compound	symmetry	case	functional	remark	result
LiBa2InTe3	P3m1	-	DD-r2SCANH with spin-orbit coupling	-	excess of the least direct gap over the band gap by DD-r2SCANH 0.25 eV
Sr2GaIrAsO3	P4/nmm	-	DFT-PBEsol	-	magnetic moment 0.00 μB/atom
LaRu2B2	Fddd	gap: HSE06, wavelength: 365, period: 100, width: 30, height: 150	r2SCAN, with independent particles	-	film's refractive index n at 365 nm 2.96; film's extinction coefficient k at 365 nm 2.68
β-MnO2	P42/mnm	(210) surface	DFT (r2SCAN)	may be polar	surface energy 1.52 J/m2
Li2Ba3Fe4As6	C2/m	-	DFT (r2SCAN)	-	largest atomic moment 3.22 μB; magnetisation 0.00 T; lead of parallel spins over the best other order -334 meV per magnetic atom
BaAuSbTe3	P21/c	-	DFT (r2SCAN)	-	computed band gap 1.21 eV
Sn4Se3S	Pm	temperature: 300	r2SCAN+rVV10	-	lattice thermal conductivity along c at 300 K by the Boltzmann equation in r2SCAN 0.82 W/(m K)
AlB2-type VB2	P6/mmm	-	linear response in r2SCAN	-	electron-phonon coupling λ 0.32